First-principles data

r2SCAN+rVV10 predicts that a neutral Se vacancy (site 5 of 5) in Cd3Zn3Se5Te (Cm) (36-atom cell, from the pure elements) (remark: doubtful: it includes the strain energy of another functional's geometry) has a formation energy E_f of 2.83 eV.
DFT (PBEsol) predicts that the (101) face of La₃Cr₂N₆ (lanthanum chromium nitride) (I4/mmm, tetragonal) (t_film = 11.2 Å) has a surface formation energy of 1.21 J m-2.